Simulation summary

[DFT-HSE06] MgZn₂P₂ (space group P3̄m1, #164): formation energy = -0.5 eV/atom
[G0W0@r2SCAN] oP10-iron tetraboride: lifetime of electrons at 2 eV by G0W0 = 3.7 fs, inelastic mean free path of electrons at 2 eV by G0W0 = 1.4 nm, inelastic mean free path of electrons at 5 eV by G0W0 = 1.5 nm, lifetime of holes at 2 eV by G0W0 = 5.9 fs, inelastic mean free path of holes at 2 eV by G0W0 = 1.54 nm